First-principles data

MoRu2TiN4 [P-3m1], on the lattice of CrRu2MoN4
functional: DFT-r2SCAN
mean nearest-neighbour distance: 2.101 Å
average distance from the Ti site to its 6 nearest neighbors: 2.038 Å

Ni2CoTi3Si3 [P3m1]
functional: DFT-PBEsol
ΔH_f: -0.38 eV per atom